DFT results

r2SCAN ΔSCF on HSE06 geometries gives a Ga atom (bonded to 2 O at 1.83 to 2.06 Å and 2 N at 1.90 Å; 2.0 Å from the defect's centre; 0.8 Å into the GaN from the interface at the Ga face (0001) of GaN) at an N vacancy (charge +3; 1.3 Å into the GaN from the interface at the Ga face (0001) of GaN) in a stack of slab of GaN with SiO₂-covered polar faces (remark: atoms' shifts narrowly missed their lab check; one small model of the interface; includes a wider rearrangement of the stack; atoms move off their sites; not converged with the cell's size) a Ga 2p BE shift vs. the same atom without the defect of 2.07 eV.

r2SCAN ΔSCF gives a Ga atom (with a share of the trapped electrons; neighbours O at 1.87, 1.97 and 2.02 Å; nearest metal Ga at 2.54 Å; 1.38 Å from the defect) at an O vacancy holding one H (charge -1; as H on metal; the missing O was bonded to 2 Ga and 1 Zn; nearest metals Ga at 1.4 Å, Ga at 1.8 Å, Zn at 2.8 Å, Ga at 3.2 Å and Ga at 3.3 Å) in non-crystalline Ga-Zn oxide of metal composition Ga:Zn = 5:1 (remark: not checked against measurements; a learned potential made the glass; metals trap two of the electrons; without the cell's charged background, about 0.2 eV higher per unit of positive charge) a ΔBE(Ga 2p) relative to the Ga mean in the defect-free film of -0.21 eV.

LAK ΔSCF on r2SCAN geometries predicts that a Ga atom (with a share of the trapped electrons; neighbours O at 1.90, 1.92 and 1.93 Å; nearest metal Zn at 2.49 Å; 1.69 Å from the defect) at an O vacancy (charge 0; the missing O was bonded to 2 Ga and 1 Zn; nearest metals Zn at 1.6 Å, Ga at 1.7 Å, Ga at 2.3 Å, Ga at 2.8 Å and Zn at 3.7 Å) in amorphous 1:2:1 indium-gallium-zinc oxide (remark: not checked against measurements; a learned potential made the glass) has a ΔBE(Ga 2p) relative to the Ga mean in the defect-free film of -0.70 eV.

HSE06 ΔSCF on r2SCAN geometries gives the nearest metal to an H on metal at an O vacancy holding one H (charge -1; with two electrons trapped on metals) in non-crystalline In-Ga oxide of metal composition In:Ga = 1:5 (remark: not checked against measurements; a learned potential made the glass; without the cell's charged background, about 0.2 eV higher per unit of positive charge; some sites may ionize in a larger cell; some sites include a lasting rearrangement of the glass; most sites are probably less stable than at charge +1) an average Ga 2p chemical shift at 22 gallium sites from the mean gallium binding energy in the defect-free film of -0.25 eV, a lowest Ga 2p chemical shift from the mean gallium binding energy in the defect-free film (22 sites where the atom is gallium) of -1.06 eV, a Ga 2p BE shift vs. the defect-free film's Ga mean (highest of 22 sites occupied by Ga) of 0.56 eV, an average Ga 2p BE shift for the 11 sites with 3 O and 1 H nearest neighbors (vs. the Ga mean in the defect-free film) of -0.27 eV and an average Ga 2p BE shift for the 10 sites with 4 O and 1 H nearest neighbors (vs. the Ga mean in the defect-free film) of -0.17 eV.

LAK ΔSCF on r2SCAN geometries predicts that the nearest metal to an H on metal at an O vacancy holding two H (charge +2) in non-crystalline In-Ga oxide of metal composition In:Ga = 2:1 (remark: not checked against measurements; a learned potential made the glass; without the cell's charged background, about 0.2 eV higher per unit of positive charge; some sites include a lasting rearrangement of the glass) has an average Ga 2p chemical shift at 5 gallium sites from the mean gallium binding energy in the defect-free film of 0.30 eV, a lowest Ga 2p chemical shift from the mean gallium binding energy in the defect-free film (5 sites where the atom is gallium) of 0.01 eV and a Ga 2p BE shift vs. the defect-free film's Ga mean (highest of 5 sites occupied by Ga) of 0.56 eV.

HSE06 ΔSCF on r2SCAN geometries gives a complex of a substitutional In impurity at the Ga site and H at an interstitial site in gallium nitride (GaN) (charge -1, atom: Ga with 1 H at 1.84 Å and 4 N at 1.95 to 2.01 Å, 1.8 Å from the defect) (remark: such values missed their lab check, which had only other elements) a Ga 2p core-level shift (CLS) referenced to the ideal bulk crystal of -0.75 eV.

HSE06 ΔSCF on r2SCAN geometries predicts that Ga on As's site next to O on As's site in zinc-blende GaAs (F-43m) (charge -1, atom: Ga with 4 Ga at 2.34 to 2.41 Å, part of the defect) (remark: such values missed their lab check, which had only other elements; one k-point can split like atoms by about 0.3 eV) has a Ga 2p core-level shift (CLS) referenced to the ideal bulk crystal of -1.89 eV.

PBEsol ΔSCF on HSE06 geometries gives a Ga atom (bonded to 1 H at 1.90 Å and 4 N at 1.93 to 2.02 Å; bonded to the added H; 3.3 Å into the Al0.25Ga0.75N from the interface at the metal face (0001) of Al0.25Ga0.75N) at interstitial H (charge -1; 2.6 Å into the Al0.25Ga0.75N from the interface at the metal face (0001) of Al0.25Ga0.75N) in a stack of Si3N4 on the polar faces of Al0.25Ga0.75N (remark: atoms' shifts narrowly missed their lab check; one small model of the interface) a ΔBE(Ga 2p) vs. the interior average of defect-free Al₀.₂₅Ga₀.₇₅N of -0.80 eV, a gallium 2p chemical shift excluding final-state screening, referred to the average photoemission line inside the Al₀.₂₅Ga₀.₇₅N without the defect of -0.83 eV and a Ga 2p final-state shift vs. the average peak position in the interior of the pristine Al₀.₂₅Ga₀.₇₅N of 0.03 eV.

r2SCAN ΔSCF predicts that a Ga atom (neighbours O at 1.88, 1.89, 1.93 and 2.16 Å; H at 1.61 Å; nearest metal In at 2.99 Å; 1.61 Å from the defect) at an O vacancy holding two H (charge 0; as two H on metals; the missing O was bonded to 3 Ga; nearest metals Ga at 1.9 Å, Ga at 2.3 Å, Ga at 2.7 Å, Ga at 3.0 Å and Ga at 3.3 Å) in non-crystalline In-Ga oxide of metal composition In:Ga = 1:2 (remark: not checked against measurements; a learned potential made the glass; includes a lasting rearrangement of the glass) has a ΔBE(Ga 2p) relative to the Ga mean in the defect-free film of -0.35 eV.

r2SCAN ΔSCF predicts that a Ga atom (neighbours O at 1.86, 1.87, 1.97 and 2.01 Å; H at 1.69 Å; nearest metal In at 3.19 Å; 1.69 Å from the defect) at an O vacancy holding one H (charge +1; as H on metal; the missing O was bonded to 3 In and 1 Ga; nearest metals Ga at 1.8 Å, In at 2.2 Å, In at 2.3 Å, In at 2.8 Å and Ga at 3.4 Å) in amorphous In-Ga oxide (In:Ga = 3:1) (remark: not checked against measurements; a learned potential made the glass; without the cell's charged background, about 0.2 eV higher per unit of positive charge) has a ΔBE(Ga 2p) relative to the Ga mean in the defect-free film of -0.06 eV.

LAK ΔSCF on r2SCAN geometries predicts that a Ga atom (with a share of the trapped electrons; neighbours O at 1.86, 1.93 and 2.02 Å; nearest metal Zn at 2.50 Å; 3.48 Å from the defect) at interstitial H (charge -1; as a hydroxyl; nearest metals Zn at 2.4 Å, Zn at 2.4 Å, Zn at 2.6 Å, Zn at 2.7 Å and Zn at 3.2 Å) in non-crystalline Ga-Zn oxide of metal composition Ga:Zn = 1:1 (remark: not checked against measurements; a learned potential made the glass; metals trap two of the electrons; includes a lasting rearrangement of the glass; without the cell's charged background, about 0.2 eV higher per unit of positive charge) has a ΔBE(Ga 2p) relative to the Ga mean in the defect-free film of -0.93 eV.

LAK ΔSCF on r2SCAN geometries gives a Ga atom (neighbours O at 1.82, 1.88 and 1.94 Å; H at 1.52 Å; nearest metal Zn at 2.77 Å; 1.52 Å from the defect) at an O vacancy holding one H (charge -1; as H on metal; the missing O was bonded to 1 In, 1 Ga and 1 Zn; nearest metals In at 1.7 Å, Ga at 1.8 Å, Ga at 2.7 Å, Ga at 3.1 Å and In at 3.7 Å) in amorphous 3:2:1 indium-gallium-zinc oxide (remark: not checked against measurements; a learned potential made the glass; metals trap two of the electrons, and in HSE06 such forms are almost never as stable as charge +1; includes a lasting rearrangement of the glass; without the cell's charged background, about 0.2 eV higher per unit of positive charge) a ΔBE(Ga 2p) relative to the Ga mean in the defect-free film of 0.02 eV.